{"formula": "the gas-phase reaction MoH2Cp2 + Si(OH)(NH2)3 → MoH2(OSi(NH2)3)Cp + CpH", "case": "second reactant: a molecular model of a silanol on nitride; surface modeled: silicon nitride", "xc": "ωB97X-D3(BJ)", "remark": "another of the model's groups binds in the highest saddle, which may lie too low", "ΔE_ZPE (singlet TS minus separated reactants) [kJ/mol]": -7.0}